First-principles data

crystal, symmetry, system, functional, remark, result
N occupying the oxygen site in amorphous 4:1:1 In-Ga-Zn oxide, -, "EF − E_CBM = 0, vs. ½N2 and ½O2", HISS, "a learned potential made the glass; not checked against measurements, and a related check on crystals missed; a single hole may be bound too weakly", standard deviation over sites of the formation energy (charge 0) 0.25 eV
α-quartz silica, -, "C–Mg complex (CSi–MgSi), charge -2, atom: O with 1 C at 1.28 Å and 1 Mg at 1.93 Å, 1.3 Å from the defect", r2SCAN ΔSCF, such values missed their lab check, core-level O 1s binding-energy shift (relative to the perfect crystal) -3.12 eV; initial-state part of the O 1s shift (relative to the perfect crystal) -3.07 eV; final-state (screening) part of the O 1s shift (relative to the perfect crystal) -0.05 eV
SiBr2I(ads) → SiBr2(ads) + I(ads) on hexagonal MoSi2(10-11) (Si termination), -, -, rev-vdW-DF2, the surface itself rearranges, Si-I distance in the transition state (breaking bond) 3.04 Å; magnitude of the transition state's imaginary frequency (rigid slab) 109 cm-1; net Bader charge on the adsorbate in the transition state -0.42 e; zero-point correction to the forward barrier -0.01 eV
amorphous InGaZnO4 surface with OH at an areal density of 6.9 nm⁻², -, "O atom (in CH4GaO; bonded to H and Ga, and to Ga of the surface) of the adsorbed product of the step O-GaMe2* + H2O → O-GaMe(OH)* + CH4 (earlier: GaMe3 binds at O-H and loses Me as CH4), surface coverage 0.86 nm⁻²", PBEsol ΔSCF on r2SCAN+rVV10 geometries, "not checked against measurements; one small patch, and a learned potential made the glass; the surface is metastable, as it has a lower form; the product may have lower forms", core-level O 1s binding-energy shift (relative to O bonded to 2 H in gaseous H2O) -2.31 eV
Mg2Ir5GeB2, P4/mbm, r2SCAN structure, PBEsol + Boltzmann transport with a constant mean free path, the same calculation in r2SCAN missed its lab check; a component's sign depends on the scattering that is assumed; so anisotropic that a polycrystal's value can lie far from the mean, ordinary weak-field Hall coefficient at 295 K (negative if electron-like) (field along a) 3.00 ×10⁻¹⁰ m³/C; ordinary weak-field Hall coefficient at 295 K (negative if electron-like) (field along c) -5.64 ×10⁻¹⁰ m³/C; ordinary weak-field Hall coefficient at 295 K (negative if electron-like) (averaged over directions) 0.116 ×10⁻¹⁰ m³/C
molybdenum (Mo), Im-3m, "He interstitial at the 1/2⟨111⟩ screw dislocation, b = 1/2⟨111⟩, ξ ∥ ⟨111⟩, defect repeated periodically every 8.1 Å along the line", DFT (PBEsol), -, distance from He to its nearest atom (in the bulk) 1.9 Å; Löwdin charge of He (in the bulk) 0.23 e
H-terminated Si(111) (initially one H per surface Si) with 5.2 H atoms per nm² replaced by F, -, "recoil ejection of SiF from the surface, SiF with 3 Si-Si bonds to the surface given 7.459 eV of translational energy straight out along the normal, its Si starting 1.62 Å under the highest atom, single run in a 1.15 nm² cell at 0 K", r2SCAN molecular dynamics, -, rise of the SiF (at 10.3 fs) 0.56 Å; rise of the SiF (at 20.8 fs) 1.04 Å; rise of the SiF (at 34.3 fs) 1.52 Å; rise of the SiF (at 52.3 fs) 2.01 Å; rise of the SiF (at 76.3 fs) 2.53 Å; rise of the SiF (at 106.3 fs) 3.01 Å
SrZnSb2, Pnma, "crystal structure from r²SCAN, cell edges b, c, a in order of increasing length", LAK, "without dispersion, so weakly bound layers or chains may lie too far apart; its Fermi surface is small, so slight doping could change this greatly", mean Fermi velocity 5.01 ×10⁵ m/s
gaseous AlF3(C2H4), -, name: (ethylene)trifluoroaluminium, ωB97M-V without VV10//ωB97X-D3(BJ), -, dipole moment 4.19 D
AlN(0001) with 75% of the top-layer Al atoms terminated by NH2 and 25% by NH3, -, "etch step *Al + *NH2 + HF(g) + HF(g) → *Al-F + HF(g) + NH3(g) (HF turning NH2 into NH3, with a second HF as the proton's relay), lateral cell size: 1.00 nm²", r2SCAN+rVV10, the polar slab has an unscreened field, "change in the cell's outward dipole (after the step, with any gaseous product gone, from the surface before the step) -0.21 e Å"
gas-phase dissociative ionization e⁻ + SbCl2(OEt) → SbCl2⁺ + OEt + 2 e⁻, -, -, ωB97M-V//ωB97X-D3(BJ), not checked against measurements; a structure keeps a stray imaginary mode, thermochemical threshold energy at 0 K 11.38 eV
the first intermediate in the aqueous cleavage of the Sn-O bond of Sn(OH)3-OSn(OH)3 (a cluster model of SnO2) by F⁻, -, "4 further explicit waters, etchant at 1 mol/L, a path on which the metal first binds the new group; at this point: with the bond whole and a new group other than water on the metal", ωB97M-V/SMD//B3LYP-D4, -, Sn-O Wiberg bond order (bond to the leaving group) 0.23; intrinsic atomic orbital charge on the central Sn 1.97 e; intrinsic atomic orbital charge on the leaving O -0.70 e; Sn-F Wiberg bond order (new bond) 0.46
gaseous PF5, -, -, PBE0-D3(BJ), -, shortest P-F distance (centre to ligand) 1.542 Å; longest P-F distance (centre to ligand) 1.580 Å; intrinsic atomic orbital charge on the central P 2.50 e; Bader charge on the central P 3.97 e
indium nitride (InN), -, "B in an interstitial position (B_i), μ_B = -2.55 eV referenced to elemental B", r2SCAN with HSE06 band edges + a hydrogenic model with r2SCAN's band mass, an unsure finite-size correction; a lower state may be missing; not checked against measurements, formation energy with Fermi level at valence band top (charge +2) 0.65 eV; formation energy with Fermi level at valence band top (charge +1) 1.30 eV; formation energy with Fermi level at valence band top (charge 0) 1.98 eV
gaseous Ta(NEt)I3, -, name: (ethylimido)triiodotantalum, binary-encounter-Bethe (BEB) theory on Hartree-Fock orbitals with an ωB97M-V threshold, not checked against measurements; Hartree-Fock's electronic state may differ from DFT's, peak total electron-impact ionization cross section 26.1 Å²; electron energy at the peak of the ionization cross section 62 eV
"otherwise H-covered Si(001)-2×1, with its top three layers of Ge", -, "reaction Cl* + H* → HCl(g) (recombinative desorption) at the two atoms of one dimer (Ge-Cl and Ge-H), 2.36 nm² cell", RPBE//r2SCAN+rVV10, r2SCAN+rVV10 missed its lab check on barriers, "activation barrier 1.53 eV; reverse barrier (from the adsorbed products) 0.12 eV; overall barrier (largest rise from any state to a later one, desorption included) 1.53 eV"